TaMo2 (Fmmm), (100) surface, 6.3 Å film | EAM (force field) | surface energy 2.47 J/m2
baddeleyite (zirconia), (010) face, 10.5 Å thin film | GGA-PBE | surface energy 2.19 J/m2 [measured: ZrO2 (monoclinic, P21/c): mean surface energy = 1.9 J/m² (surface enthalpy, derived from experimental data)]
GaSn (P63/mmc), (10-10) surface, 11.5 Å film | LDA (remark: doubtful: it includes the strain energy of another functional's geometry) | surface energy 0.59 J/m2
FeCoAs2 (Pmn21), (010) face, 15.6 Å thin film | GGA-PBEsol (remark: doubtful) | surface energy 2.48 J/m2